Task: estimate the r2SCAN result for the (110) surface of V8Al intermetallic (#139) (film thickness 18.9 Å).
Answer: work function 4.78 eV

Q: What does PBEsol give for the (10-11) surface of Ta2Nb5Co6 intermetallic (#166) (film thickness 8.4 Å)?
A: The work function is 4.34 eV.

Q: What does PBEsol give for the (100) surface of Sc2RuZn4 (P4/nmm) (10.0 Å film)?
A: The work function is 4.09 eV.

Q: What does PBEsol give for the (11-20) surface of CaLaPd4Ge2 (calcium lanthanum palladium germanide) (#187) (film thickness 4.3 Å)?
A: The work function is 3.55 eV.

Q: What does LDA give for a sheet of Ta2Se (tantalum selenide) (#129) (3L)?
A: The work function is 3.94 eV.

Task: estimate the r2SCAN result for substitutional Br on the S site (Br_S) (next to 1 Hf and 2 Zr) in a sheet of HfZrTaS6 (hafnium zirconium tantalum sulfide) (1 out of 18) (remark: doubtful: the cells may differ in a second way, such as a distortion that only some of them made, so their differences needn't come from the stated change).
Answer: work function 5.10 eV

Task: estimate the r2SCAN result for the (11-20) surface of IrSb (iridium antimonide) (#194) (film thickness 10.0 Å).
Answer: work function 5.00 eV

Task: estimate the vdW-DF2 result for a (10-11) film of Ta6Mo (about 8 Å thick ({653} on the underlying cubic axes)).
Answer: work function 3.63 eV

Q: What does r2SCAN give for a (10-10) film of YRhZn intermetallic (ca. 12 Å thick, in the ordered crystal's own setting, outermost Rh sites occupied by Pd)?
A: The work function is 3.11 eV.

Q: What does HISS give for the (11-20) surface of ScZnIn (P63mc) (4.5 Å film)?
A: The work function is 4.16 eV.

Q: What does LDA give for the (001) surface of TaSn (P213) (13.5 Å film)?
A: The work function is 4.41 eV.

Q: What does PBEsol give for a (10-10) film of Sr6RhSb2 (about 8 Å thick (on the ordered crystal's own axes))?
A: The work function is 2.62 eV.